Simulation summary

Crystal	Space group	System	Functional	Remark	Result
InGaZnO4	P2/m	Mg on Zn's site next to a vacancy of Zn, with its cations ordered, net spin 1 μB at charge +1 and 0 μB at charge 0	DFT-r2SCAN	one charge is never the lowest (negative U); the spin is unsure; this method missed its lab check	transition level above valence band (+1/0) 0.32 eV; transition level below conduction band (+1/0) 1.47 eV
silicon carbodiimide nitride	Aea2, no. 41	Ta in an interstitial position	DFT-HSE06	a lower state may be missing; spin-orbit coupling matters here, and is left out; less sure for a partly filled d or f shell; a charge may not be stable; the carriers may be the host's own; the host's gap may be too narrow; this method missed its lab check	transition level above valence band (+4/+3) 0.09 eV; transition level below conduction band (+4/+3) 5.69 eV
4H-silicon carbide	P6_3mc, no. 186	Si antisite on the C site complexed with Ti substituting for Si, ground-state configuration in each charge state	DFT-r2SCAN	not checked against measurements	transition level above valence band (+1/0) 0.39 eV; pressure coefficient of the transition level's height above the valence band (+1/0) 4 meV/GPa; pressure coefficient of the transition level's depth below the conduction band (+1/0) -2 meV/GPa
ordered Ga0.125Al0.875N	Cm, no. 8	Nb substituting for Ga, alloy with an ordered atomic arrangement	DD-RSH-CAM	less sure for a partly filled d or f shell	transition level above valence band (+2/+1) 3.21 eV; transition level below conduction band (+2/+1) 2.78 eV; transition level above valence band (+1/0) 4.01 eV; transition level below conduction band (+1/0) 1.98 eV; transition level above valence band (0/-1) 5.60 eV; transition level below conduction band (0/-1) 0.39 eV
Se-substitutional As in freestanding ML 1T-HfSe2	-	-	rev-vdW-DF2	depends on the cell's size; one charge is never the lowest in HSE06 (negative U); such values missed their lab check	transition level above valence band (+1/0) -0.52 eV; transition level below conduction band (+1/0) 1.09 eV; transition level relative to the vacuum level (+1/0) -6.21 eV
Zn4SeS3	P-43m	interstitial Ta, an ordered alloy	r2SCAN with HSE06 band edges	a lower state may be missing; spin-orbit coupling matters here, and is left out; less sure for a partly filled d or f shell; an unsure finite-size correction; the host's gap may be too narrow	transition level above valence band (+3/+2) 0.64 eV; transition level below conduction band (+3/+2) 2.39 eV
interstitial Ir in amorphous GeSe	-	average of the lowest-energy sites of the cells	HSE06 on r2SCAN geometries	not checked against measurements; a learned potential made the glass	transition level above valence band (+3/+1) 0.33 eV; transition level above valence band (+1/-1) 0.73 eV
wurtzite gallium nitride	P6_3mc, no. 186	Fe substituting for Ga complexed with Ge substituting for Ga, ground-state configuration in each charge state	DD-r2SCAN	its two charges lie on unlike sites or axes; not checked against measurements	transition level above valence band (+1/0) 2.58 eV; pressure coefficient of the transition level's height above the valence band (+1/0) 9 meV/GPa; pressure coefficient of the transition level's depth below the conduction band (+1/0) 29 meV/GPa
diamond cubic silicon	-	substitutional B impurity complexed with a Si interstitial, μ_tot(q = 0) = 1 μB, μ_tot(q = -1) = 0 μB	DFT-r2SCAN	one charge is never the lowest (negative U); this method missed its lab check	transition level above valence band (0/-1) 0.59 eV; transition level below conduction band (0/-1) 0.18 eV
rhombohedral lanthanum aluminate	-	Ti substituting for Al	G₀W₀@r2SCAN + r2SCAN relaxation energies	less sure for a partly filled d or f shell; r2SCAN misplaces the host's 4f levels; the host's gap may be too narrow; not converged with the cell's size; not checked against measurements	transition level above valence band (+1/0) 4.37 eV
hexagonal lanthanum oxide	P-3m1, no. 164	Sn substituting for La, spin-polarized, total moment 0 μB at charge state +1 and 1 μB at charge state 0, not the lowest-energy structure but a metastable one at charge state +1	HISS	one charge is never the lowest (negative U); this method missed its lab check	transition level above valence band (+1/0) 3.47 eV; transition level below conduction band (+1/0) 2.42 eV
ferroelectric lithium tantalate	R3c, no. 161	Ni substituting for Li	G₀W₀@r2SCAN + r2SCAN relaxation energies	less sure for a partly filled d or f shell; a charge may not be stable; the host's gap is unsure; not converged with the cell's size; not checked against measurements	transition level above valence band (+3/+2) 1.69 eV